[transition-state theory on ωB97M-V//PBE0-D3(BJ)] gas-phase reaction SnMe3(iBu) → SnHMe3 + Me2C=CH2 (remark: not checked against measurements): common logarithm of the unimolecular rate coefficient in the high-pressure limit (s⁻¹), 200 °C = -20.1, common logarithm of the unimolecular rate coefficient in the high-pressure limit (s⁻¹), 300 °C = -14.3, common logarithm of the unimolecular rate coefficient in the high-pressure limit (s⁻¹), 400 °C = -10.2
[transition-state theory on ωB97M(2)//PBE0-D3(BJ)] gas-phase reaction ZnH(NEtMe) → ZnH2 + MeN=CHMe (remark: not checked against measurements): common logarithm of the unimolecular rate coefficient in the high-pressure limit (s⁻¹), 200 °C = -5.3, common logarithm of the unimolecular rate coefficient in the high-pressure limit (s⁻¹), 300 °C = -2.0, common logarithm of the unimolecular rate coefficient in the high-pressure limit (s⁻¹), 400 °C = 0.4
[transition-state theory on CCSD(T)//PBE0-D3(BJ)] gas-phase reaction GaMe2(OtBu) → GaMe2(OH) + Me2C=CH2 (remark: not checked against measurements): common logarithm of the unimolecular rate coefficient in the high-pressure limit (s⁻¹), 200 °C = -14.5, common logarithm of the unimolecular rate coefficient in the high-pressure limit (s⁻¹), 300 °C = -9.6, common logarithm of the unimolecular rate coefficient in the high-pressure limit (s⁻¹), 400 °C = -6.1
[transition-state theory on PBE0-D3(BJ)] the gas-phase reaction PH2(tBu) → PH3 + Me2C=CH2 (remark: not checked against measurements): common logarithm of the unimolecular rate coefficient in the high-pressure limit (s⁻¹), 200 °C = -15.2, common logarithm of the unimolecular rate coefficient in the high-pressure limit (s⁻¹), 300 °C = -10.1, common logarithm of the unimolecular rate coefficient in the high-pressure limit (s⁻¹), 400 °C = -6.5
[transition-state theory on ωB97M(2)//PBE0-D3(BJ)] the gas-phase reaction SnH3Et → SnH2 + C2H6 (remark: not checked against measurements): common logarithm of the unimolecular rate coefficient in the high-pressure limit (s⁻¹), 200 °C = -12.0, common logarithm of the unimolecular rate coefficient in the high-pressure limit (s⁻¹), 300 °C = -7.5, common logarithm of the unimolecular rate coefficient in the high-pressure limit (s⁻¹), 400 °C = -4.3
[transition-state theory on ωB97M(2)//PBE0-D3(BJ)] gas-phase reaction SiH3(NiPr2) → SiH(NiPr2) + H2 (remark: not checked against measurements): common logarithm of the unimolecular rate coefficient in the high-pressure limit (s⁻¹), 200 °C = -15.7, common logarithm of the unimolecular rate coefficient in the high-pressure limit (s⁻¹), 300 °C = -10.7, common logarithm of the unimolecular rate coefficient in the high-pressure limit (s⁻¹), 400 °C = -7.1
[transition-state theory on PBE0-D3(BJ)] gas-phase reaction GaH2(NEt2) → GaH3 + EtN=CHMe (remark: not checked against measurements): common logarithm of the unimolecular rate coefficient in the high-pressure limit (s⁻¹), 200 °C = -2.2, common logarithm of the unimolecular rate coefficient in the high-pressure limit (s⁻¹), 300 °C = 0.5, common logarithm of the unimolecular rate coefficient in the high-pressure limit (s⁻¹), 400 °C = 2.4
[transition-state theory on ωB97M(2)//PBE0-D3(BJ)] gas-phase reaction SbH2(NHtBu) → SbH + tBuNH2 (remark: not checked against measurements; the products need a change of spin): common logarithm of the unimolecular rate coefficient in the high-pressure limit (s⁻¹), 200 °C = -6.4, common logarithm of the unimolecular rate coefficient in the high-pressure limit (s⁻¹), 300 °C = -3.0, common logarithm of the unimolecular rate coefficient in the high-pressure limit (s⁻¹), 400 °C = -0.6
[transition-state theory on ωB97M-V//PBE0-D3(BJ)] gas-phase reaction GeH3(OtBu) → GeH3(OH) + Me2C=CH2 (remark: not checked against measurements): common logarithm of the unimolecular rate coefficient in the high-pressure limit (s⁻¹), 200 °C = -13.0, common logarithm of the unimolecular rate coefficient in the high-pressure limit (s⁻¹), 300 °C = -8.3, common logarithm of the unimolecular rate coefficient in the high-pressure limit (s⁻¹), 400 °C = -5.0
[transition-state theory on r2SCAN-D4//PBE0-D3(BJ)] gas-phase reaction Mo(OMe)4 → MoH(OMe)3 + HCHO (remark: not checked against measurements; the saddle lies below the separated products; a ground state's spin is unsure; the products need a change of spin): common logarithm of the unimolecular rate coefficient in the high-pressure limit (s⁻¹), 200 °C = 3.5, common logarithm of the unimolecular rate coefficient in the high-pressure limit (s⁻¹), 300 °C = 6.1, common logarithm of the unimolecular rate coefficient in the high-pressure limit (s⁻¹), 400 °C = 7.2
[transition-state theory on r2SCAN-D4//PBE0-D3(BJ)] gas-phase reaction Si(iPr)F3 → SiHF3 + propene (remark: not checked against measurements): common logarithm of the unimolecular rate coefficient in the high-pressure limit (s⁻¹), 200 °C = -23.4, common logarithm of the unimolecular rate coefficient in the high-pressure limit (s⁻¹), 300 °C = -17.0, common logarithm of the unimolecular rate coefficient in the high-pressure limit (s⁻¹), 400 °C = -12.5
[transition-state theory on r2SCAN-D4//PBE0-D3(BJ)] gas-phase reaction GaH2(NEtMe) → GaH2(NHMe) + C2H4 (remark: not checked against measurements): common logarithm of the unimolecular rate coefficient in the high-pressure limit (s⁻¹), 200 °C = -18.5, common logarithm of the unimolecular rate coefficient in the high-pressure limit (s⁻¹), 300 °C = -12.9, common logarithm of the unimolecular rate coefficient in the high-pressure limit (s⁻¹), 400 °C = -9.0
[transition-state theory on CCSD(T)//PBE0-D3(BJ)] the gas-phase reaction GeCl3(NEtMe) → GeHCl3 + MeN=CHMe (remark: not checked against measurements): common logarithm of the unimolecular rate coefficient in the high-pressure limit (s⁻¹), 200 °C = -18.3, common logarithm of the unimolecular rate coefficient in the high-pressure limit (s⁻¹), 300 °C = -12.8, common logarithm of the unimolecular rate coefficient in the high-pressure limit (s⁻¹), 400 °C = -8.9
[transition-state theory on r2SCAN-D4//PBE0-D3(BJ)] gas-phase reaction MoHCl4 → MoCl3 + HCl (remark: not checked against measurements; the products need a change of spin): common logarithm of the unimolecular rate coefficient in the high-pressure limit (s⁻¹), 200 °C = 1.0, common logarithm of the unimolecular rate coefficient in the high-pressure limit (s⁻¹), 300 °C = 3.3, common logarithm of the unimolecular rate coefficient in the high-pressure limit (s⁻¹), 400 °C = 4.9
[transition-state theory on ωB97M-V//PBE0-D3(BJ)] gas-phase reaction W(OiPr)5 → WH(OiPr)4 + Me2CO (remark: not checked against measurements; the saddle lies below the separated products): common logarithm of the unimolecular rate coefficient in the high-pressure limit (s⁻¹), 200 °C = -4.0, common logarithm of the unimolecular rate coefficient in the high-pressure limit (s⁻¹), 300 °C = -1.0, common logarithm of the unimolecular rate coefficient in the high-pressure limit (s⁻¹), 400 °C = 1.1
[transition-state theory on ωB97M(2)//PBE0-D3(BJ)] gas-phase reaction Sn(NEt2)4 → Sn(NHEt)(NEt2)3 + C2H4 (remark: not checked against measurements): common logarithm of the unimolecular rate coefficient in the high-pressure limit (s⁻¹), 200 °C = -15.9, common logarithm of the unimolecular rate coefficient in the high-pressure limit (s⁻¹), 300 °C = -10.8, common logarithm of the unimolecular rate coefficient in the high-pressure limit (s⁻¹), 400 °C = -7.1